First-principles data

According to PBEsol ΔSCF on r²SCAN+rVV10 geometries, a surface Ru atom (bonded to 9 Ru, and to Hf of the adsorbate; level with the adsorbate-free surface's top heavy atom) beside the adsorbed product of the step Hf(NMe2)4 → Hf(NMe2)3* + NMe2* on bare Ru(0001) slab (adsorbed at an areal density of 0.99/nm²) (remark: its lab check passed, but had no case like this; the product may have lower forms) has a binding energy of the Ru 3d5/2 photoemission line (zero at the Fermi level, calibrated using one measured line) of 279.56 eV and a Ru 3d5/2 BE shift from the substrate signal of -0.44 eV.